Crystal  System  Method  Remark  Result
beta-silicon nitride  sulfur substitutional on nitrogen, N site with 3 Si ligands, mean bond length 1.73 Å, net spin moment 0 μB when the charge is +1 and 1 μB when it is 0  HISS  one charge is never the lowest (negative U); one vibration describes it poorly; such values missed their lab check  Huang Rhys factor (charge +1, from the geometry of charge 0) 58; effective phonon energy (charge +1, along the +1/0 configuration coordinate) 47 meV; effective phonon energy (charge 0, along the +1/0 configuration coordinate) 37 meV; emission width at 0 K (hole capture at charge 0) 0.64 eV
adsorbate-free buckled-dimer Si(100)-p(2×2) surface  one impact of a neutral 12 eV H atom, incident along the normal, aimed at a point 0.1 Å from the middle of the widest gap between the top atoms, on a line that passes 2.00 Å from Si 1.4 Å below the top and 0.10 Å from Si 2.7 Å below the top, slab at 0 K, depths below the host's highest atom, negative above it  r2SCAN molecular dynamics  one trajectory, not a mean  depth of the projectile (at 7.9 fs) 1.43 Å; depth of the projectile (at 9.2 fs) 0.83 Å; depth of the projectile (at 12 fs) -0.36 Å; depth of the projectile (at 13.4 fs) -0.96 Å; depth of the projectile (at 14.8 fs) -1.55 Å; depth of the projectile (at 17.7 fs) -2.71 Å